Computed values

rev-vdW-DF2 predicts that the band of the antisymmetric C-H stretch of CH3 bonded to Si (6 modes per cell) at the reacting site after the step Si-H* + SiMe3(NMe2) → Si-SiMe3* + HNMe2 on Si0.5Ge0.5(100)-(2×1) with the single dangling bond of every dimer atom passivated by H (1.2 nm² cell) (remark: one random arrangement of the alloy; the product may have lower forms) has a harmonic band position averaged over modes with intensities as weights of 3006 cm^-1.

hybrid DFT (HSE06) predicts that interstitially incorporated C close to where the SiO2 film meets the 4H-SiC(11-20) substrate (0.9 Å into the 4H-SiC from interface 1, bonded to 1 C + 2 Si at charge +2, bonded to 1 C + 3 Si at charge -2) (remark: one site in one model; the defect moves or rebonds away from this site) has a net spin moment, q = 0 of 0.00 Bohr magnetons, a nearest-neighbour distance of the C atom (C–C), q = 0 of 1.554 Å and an IAO-based partial atomic charge on C at total charge 0 of -0.85 e.

r²SCAN ΔSCF gives F on O's site next to a vacancy of Si in alpha-quartz SiO2 [P3221] (charge +1, atom: F with 1 Si at 1.58 Å, part of the defect) (remark: such values missed their lab check, which had only other elements; an unsure alignment) a F 1s core-level shift with respect to F_O in the +1 charge state of -3.59 eV and an initial-state contribution to the F 1s core-level shift relative to substitutional F on the O site in charge state +1 of -3.87 eV.

HSE06 on r²SCAN geometries gives a Ga atom (bonded to 4 O; 3.84 Å from the defect) at interstitial H (charge -1; as a hydroxyl; nearest metals Zn at 2.5 Å, In at 2.7 Å, In at 2.7 Å, Zn at 3.1 Å and In at 3.3 Å) in InGaZnO4 (amorphous, low density, 5.24 g/cm³) (remark: such values missed their lab check; a learned potential made the glass; it may ionize in a larger cell; metals trap two of the electrons, and in HSE06 such forms are almost never as stable as charge +1; includes a lasting rearrangement of the glass) a C_Q (e²qQ/h) of ⁷¹Ga of 16.1 MHz.